DFT results

Q: What does r²SCAN, harmonic give for beta-Zr<sub>2</sub>N<sub>2</sub>S?
A: The lowest zone-centre optical mode frequency calculated with r2SCAN (negative if imaginary) is 71 cm^-1, the highest zone-centre mode frequency from r²SCAN, neglecting LO–TO splitting is 646 cm^-1, the DFT (r2SCAN) frequency of the lowest-lying period-doubling lattice mode (imaginary taken as negative) is 47 cm^-1, the frequency of the leading phonon instability in r²SCAN (negative, 0 if no mode is unstable) is 0 cm^-1, the maximum phonon frequency (r2SCAN) is 704 cm^-1 and the mean phonon wavenumber at the r²SCAN level is 350 cm^-1.

Task: estimate the r²SCAN, harmonic result for SrIr3Ge2 (space group P6/mmm).
Answer: lowest zone-centre optical mode frequency calculated with r2SCAN (negative if imaginary) 75 cm^-1, highest zone-centre mode frequency from r²SCAN, neglecting LO–TO splitting 267 cm^-1, DFT (r2SCAN) frequency of the lowest-lying period-doubling lattice mode (imaginary taken as negative) 9 cm^-1, frequency of the leading phonon instability in r²SCAN (negative, 0 if no mode is unstable) 0 cm^-1, maximum phonon frequency (r2SCAN) 288 cm^-1 and mean phonon wavenumber at the r²SCAN level 140 cm^-1